Calculated properties

According to HSE06 hybrid DFT, F_O (site 3 of 3) in As1 Li1 O4 Rb2 (Cmc21, orthorhombic) (1 in 24) has a lattice constant a of 5.851 Å, a lattice constant b of 11.98 Å, a lattice constant c of 7.894 Å, a mean distance from the doped site to its 2 nearest neighbours of 2.171 Å and a change in volume per atom of 1.258 %.
At the GGA-PBEsol level, Gd_Ag in chalcopyrite AgInTe2 (1 in 8) shows a lattice constant a of 6.547 Å, a lattice constant c of 12.77 Å, a mean distance from the doped site to its 4 nearest neighbours of 2.991 Å and a change in volume per atom of 3.439 %.